Simulation summary

Q: What does r2SCAN+rVV10 give for NiAgZnBi2 [Cm]?
A: The density ρ is 10.36 g/cc, the energy relative to competing phases is 83 meV atom⁻¹, the cohesive energy (E$_{coh}$) is 2.99 eV/atom and the electronic density of states at the Fermi level N(E$_F$) is 0.40 per eV per atom.